First-principles data

With optB88-vdW//rev-vdW-DF2, we obtain for AlH(CH3) adsorbed on Al-terminated θ-CuAl2(001) precovered with 3.8 (Cp) per nm² (slab area 1.83 × 10⁻¹⁴ cm² per cell) (remark: the same calculation in rev-vdW-DF2 missed its lab check on clean surfaces; the surface itself rearranges; an adsorbed state may be short-lived; the search may have missed a lower arrangement of the layer; the clean surface's cell may differ in width) a change in adsorption energy from the clean surface (positive if weaker) of 1.28 eV.

With r²SCAN+rVV10, we obtain for the reaction Si-O + NH3 → Si-NH2 + H-O of one molecule with one Si-O bond in TiSi₂O₆ with an amorphous structure (product state of a bond of 1.6 Å taken as typical, attacked Si having 4 O neighbours, leaving O having 1 Si and 2 Ti neighbours at 100° and 151° from the bond) (remark: a learned potential made the glass; other bonds change too; the attacked bond doesn't fully break) a Bader charge of the attacked Si of 3.22 e, a Bader charge of the leaving O of -1.40 e, a Bader charge of the molecule's N of -1.57 e and a Bader charge of the transferred H of 0.63 e.

Calculations on the first-formed intermediate in the aqueous reaction of HF₂⁻ with the HfO₂ model cluster Hf(OH)₃-OHf(OH)₃ that breaks the hafnium–oxygen bond (3 further explicit waters, etchant at 1 mol/L, a path on which the metal first binds the new group; at this point: with the bond whole and a new group other than water on the metal) with ωB97M-V/SMD//B3LYP-D4 yield a Hf-O Wiberg bond order (bond to the leaving group) of 0.44.

With harmonic transition-state theory on RPBE//rev-vdW-DF2, we obtain for the reaction AlH3(N(CH3)3)* → AlH2(N(CH3)3)* + H* on Ru(0001) precovered with 1.3 hfac per nm² (1.59 nm² cell, hfac: hexafluoroacetylacetonate) (remark: may be too fast, as any rise to the separated fragments isn't counted) a log10 of the reaction probability per collision from the gas (300 °C, if the layer doesn't block it) of 0.0.

Calculations on the reaction ZrF4* + AlCl3* → AlCl3F* + ZrF3* on Al-terminated D023-ZrAl3(110) with RPBE//rev-vdW-DF2 yield an activation barrier from the separately adsorbed reactants of 1.21 eV.

Calculations on interstitial Sb diffusion in ZB indium(III) phosphide (path: the lowest for long-range travel, charge +1) with r2SCAN (remark: a rival form or path lies close; this method missed its lab check) yield a migration barrier at a hydrostatic volume change of -1.5% of 1.035 eV, a migration barrier at a hydrostatic volume change of +1.5% of 1.071 eV, a migration barrier at -2% biaxial strain in the (001) plane in the most favourable orientation of 1.205 eV, a migration barrier at +2% biaxial strain in the (001) plane in the most favourable orientation of 1.155 eV, a migration barrier at -1% strain under uniaxial stress along [110] in the most favourable orientation of 1.079 eV and a migration barrier at +1% strain under uniaxial stress along [110] in the most favourable orientation of 1.054 eV.

Calculations on N on O's site next to Ti on Zr's site in monoclinic ZrO2 (P21/c) (charge +3, at a 3-fold site of O, C1 symmetry) with PBEsol at r²SCAN's lattice yield a mean distance from N to 2 O neighbours (for the defect's N) of 1.435 Å.

Calculations on a ferroelectric o-phase (Pca21) HfO₂ (111) layer between two grounded Ru (0001) contacts (6 cation planes thick, hcp Ru strained to fit the film, abrupt single-domain model, polarization counted from cubic fluorite, with 1/2 H added for each outermost cation at its top interface, polarized away from the top interface) with r²SCAN+rVV10 (remark: not checked against measurements; includes any change in the interface's reconstruction) yield an energy change from the stoichiometric interface (relative to H2 at 0 K, uncorrected) of -0.38 eV per H added.

With BEEF-vdW on rev-vdW-DF2 geometries, we obtain for an ordered monolayer of the thiol C12H23F3S (R-SH → RS* + ½ H2, R = 12,12,12-trifluorododecyl) on clean Ir(111) (coverage 3.93 molecules nm⁻², 1 per surface cell) (remark: not checked against measurements) a work function of the uncoated surface of 5.72 eV.

Calculations on gaseous Ru(cod)(CO)2 (name: dicarbonyl(1,5-cyclooctadiene)ruthenium) with G0W0@ωB97X-D3(BJ)//ωB97X-D3(BJ) (remark: not checked against measurements) yield a binding energy of occupied level 13 (counted from the highest, with levels of like energy grouped) of 14.7 eV, a binding energy of occupied level 14 (counted from the highest, with levels of like energy grouped) of 14.8 eV, a binding energy of occupied level 15 (counted from the highest, with levels of like energy grouped) of 15.0 eV, a binding energy of occupied level 16 (counted from the highest, with levels of like energy grouped) of 15.2 eV, a binding energy of occupied level 17 (counted from the highest, with levels of like energy grouped) of 15.6 eV and a binding energy of occupied level 18 (counted from the highest, with levels of like energy grouped) of 15.7 eV.

With r2SCAN, we obtain for an O atom (bonded to 1 In and 2 Ga; 3.08 Å from the defect) at an O vacancy (charge 0; the missing O was bonded to 2 In, 1 Ga and 1 Zn; nearest metals Zn at 1.6 Å, Ga at 1.7 Å, In at 2.4 Å, In at 2.6 Å and In at 3.5 Å) in amorphous phase of In-Ga-Zn-O with 2:3:1 cation stoichiometry (remark: such values missed their lab check; a learned potential made the glass) a quadrupole coupling C_Q of ¹⁷O of 5.06 MHz and a field-gradient asymmetry η of 0.11.

With r²SCAN+rVV10, we obtain for HfO₂ in the orthorhombic Pbcn structure with 6.25% La on the cation sublattice and 1.56% charge-compensating vacancies on the O sublattice (in-plane lattice fixed to the polar phase's (111) plane at +3% biaxial strain, most stable orientation of this phase, one Hf₃₀La₂O₆₃ special quasirandom structure) (remark: not checked against measurements) a shortest edge of the pseudocubic cell of 5.063 Å, a middle edge of the pseudocubic cell of 5.231 Å and a longest edge of the pseudocubic cell of 5.543 Å.